[PBE0@PBE] rhombohedral GeSiC₂ (R3m, #160): calculated VBM–CBM gap = 1.7 eV
[GW (G0W0@PBE)] cubic boron monophosphide: calculated VBM–CBM gap = 1.9 eV [experimental value: band gap = 2.0 eV (zinc blende)]
[r2SCAN meta-GGA] D019 ZrNi3 (P63/mmc): calculated VBM–CBM gap = 0.0 eV
[PBE+D3(BJ)] cassiterite (tin(IV) oxide), biaxial ε∥ = +4.5%, (001) plane: calculated VBM–CBM gap = 0.5 eV [experimental value: unstrained SnO2 (rutile, P42/mnm): band gap = 3.6 eV (single crystal)]
[revPBE] rock-salt HgS (Fm-3m): calculated VBM–CBM gap = 0.0 eV [experimental value: HgS (red HgS, P3121): band gap = 2.1 eV]
[WC] 2H-CuYO2 (P63/mmc): calculated VBM–CBM gap = 2.7 eV [experimental value: CuYO2 (phase not stated): optical gap = 3.5 eV]
[GGA-PBEsol] NbV (Pm-3m): calculated VBM–CBM gap = 0.0 eV
[rev-vdW-DF2] tetragonal Y₂AsP (P4/mmm, #123): calculated VBM–CBM gap = 0.0 eV
[HSE06+D3(BJ)] cubic BAs (F-43m): calculated VBM–CBM gap = 1.9 eV [experimental value: band gap = 1.82 eV (zincblende)]
[DFT-LDA] rhombohedral In₂PSb (R3̄m, #166): calculated VBM–CBM gap = 0.0 eV
[PBE0@PBE] rhombohedral GaBAs₂ (R3m, #160), biaxial ε∥ = +2.4%, (0001) plane: calculated VBM–CBM gap = 1.5 eV
[GGA-PBE] rhombohedral zinc silicon nitride (R3̄m, #166), (112̄0) biaxial strain, ε∥ = +2%, ε⊥ = 0: calculated VBM–CBM gap = 2.0 eV